First-principles data

[PBE-D4] framework Zr in STF-type SiO₂ (0 Ge): −ΔE_ads(H2O) = 85.9 kJ mol⁻¹, −ΔE_ads(CH3CN) = 112 kJ mol⁻¹, density = 1.75 g cm⁻³, limiting pore diameter = 4.7 Å